Computed values

Formula; Space group; System; Method; Result
SnTi3N2 (10-12); P63/mmc; slab: large; RPBE; DFT-RPBE adsorption energy E_ads of H -1.06 eV
Zr5TaC6; P-3m1; (01-14) surface; RPBE; DFT-RPBE adsorption energy E_ads of H -0.47 eV
NbMo2O8; C2/m; (001) surface; RPBE; DFT-RPBE adsorption energy E_ads of H 0.32 eV
Pt7Co2 (0001); P63/mcm; slab: large; RPBE; "DFT-RPBE adsorption energy E_ads of H -0.05 eV; CO adsorption energy using the revised PBE functional of Hammer, Hansen and Nørskov -1.00 eV; ΔE(*H) − ΔE(*CO) (GGA-RPBE) 0.95 eV"